Simulation summary

Within r2SCAN, KRbSn2O3 (R-3m) is found to have a Debye characteristic temperature from elastic data of 274.1 K.